{"compound": "In6Ga12As3Bi2Sb13", "space_group": "Cm", "system": "close pair", "method": "TPSS", "remark": "doubtful: it includes the strain energy of another functional's geometry", "E(pair) − E(isolated defects) [eV]": -0.067}
{"compound": "BaBi4O6Cl2", "space_group": "I4/mmm", "system": "neutral O vacancy (next to 4 Bi), 26-atom cell, from the pure elements", "method": "HSE06+D3(BJ)", "remark": "doubtful: it includes the strain energy of another functional's geometry", "E_form [eV]": 3.81}
{"compound": "Ta2CrC3", "space_group": "P-3m1", "method": "PBEsol+DMFT", "largest paramagnetic-state d-shell local moment at long times [μ_B]": 1.565, "largest unscreened (instantaneous) d-shell local moment [μ_B]": 2.370}
{"compound": "copper aluminium diselenide", "space_group": "R3m", "system": "Al-site Cd, 1 out of 7", "method": "DFT-PBEsol", "density of states within about 0.4 eV of the Fermi energy [states/eV per atom]": 0.157}
{"compound": "ordered Ga0.5Al0.5Se0.5S0.5", "space_group": "P3m1", "system": "2D slab, 2 layers thick", "method": "HSE06+D3", "remark": "doubtful", "ionization potential [eV]": 5.52}
{"compound": "Ta3In2Se6", "space_group": "R32", "system": "(10-11) surface, 10.1 Å film", "method": "vdW-DF3-opt1", "remark": "doubtful: it includes the strain energy of another functional's geometry", "surface formation energy [J m-2]": 1.06}
{"compound": "MgVRuCo", "space_group": "F-43m", "system": "neutral Co vacancy, vs. pure elements, 32 atoms/cell", "method": "r2SCAN+rVV10", "E_form [eV]": 2.22}
{"compound": "ZnIn2SeS3", "space_group": "Cm", "method": "PET-OMat-S (machine-learned potential)", "formation energy [eV atom⁻¹]": -0.63}